Calculated properties

MgCd2Zn2HgO6 (#8)
functional: DFT-PBEsol
ΔE_f: -1.3 eV/atom

W2CSi (#187)
functional: DFT-PBEsol
ΔE_f: -0.1 eV/atom

BaSrCuO3 (#59)
functional: DFT-r2SCAN
remark: doubtful: it includes the strain energy of another functional's geometry
ΔE_f: -2.2 eV/atom

TaCrAlC (P-3m1)
functional: DFT-PBEsol
ΔE_f: -0.4 eV/atom